DFT results

- Cu3NbTe2Se2 [Cmm2], at 300 K: r²SCAN+rVV10 phonon frequency below which 50% of the heat is carried 36 cm⁻¹, phonon frequency below which 90% of the heat is carried 67 cm⁻¹
- Na5NpO6 [#12], T = 300 K: r2SCAN meta-GGA phonon frequency below which 50% of the heat is carried 62 cm⁻¹, phonon frequency below which 90% of the heat is carried 476 cm⁻¹
- Al [Fm-3m], at 600 K: r2SCAN meta-GGA phonon frequency below which 50% of the heat is carried 195 cm⁻¹, phonon frequency below which 90% of the heat is carried 267 cm⁻¹
- SmBr3 (samarium(III) bromide) [#63], T = 300 K: r²SCAN+rVV10 phonon frequency below which 50% of the heat is carried 40 cm⁻¹, phonon frequency below which 90% of the heat is carried 111 cm⁻¹
- KCrSe2 [#166], T = 600 K: r2SCAN meta-GGA phonon frequency below which 50% of the heat is carried 85 cm⁻¹, phonon frequency below which 90% of the heat is carried 144 cm⁻¹
- Cu2MgIn2S5 [#8], T = 300 K: r2SCAN meta-GGA phonon frequency below which 50% of the heat is carried 33 cm⁻¹, phonon frequency below which 90% of the heat is carried 61 cm⁻¹
- NiPt3Si4 [#11], T = 600 K: r2SCAN meta-GGA phonon frequency below which 50% of the heat is carried 53 cm⁻¹, phonon frequency below which 90% of the heat is carried 141 cm⁻¹
- Lu2Mo3O12 (lutetium molybdate) [#15], T = 300 K: r2SCAN meta-GGA phonon frequency below which 50% of the heat is carried 50 cm⁻¹, phonon frequency below which 90% of the heat is carried 293 cm⁻¹
- MnPt3Se8 [#166], T = 600 K: r²SCAN+rVV10 phonon frequency below which 50% of the heat is carried 47 cm⁻¹, phonon frequency below which 90% of the heat is carried 85 cm⁻¹
- K6Na3AlSb4 [#194], T = 300 K: r²SCAN+rVV10 phonon frequency below which 50% of the heat is carried 28 cm⁻¹, phonon frequency below which 90% of the heat is carried 85 cm⁻¹
- GaGeSe3 [P-31m], at 300 K: r²SCAN+rVV10 phonon frequency below which 50% of the heat is carried 31 cm⁻¹, phonon frequency below which 90% of the heat is carried 85 cm⁻¹
- Bi2NiPtO6 [R3], at 300 K: r²SCAN+U phonon frequency below which 50% of the heat is carried 40 cm⁻¹, phonon frequency below which 90% of the heat is carried 79 cm⁻¹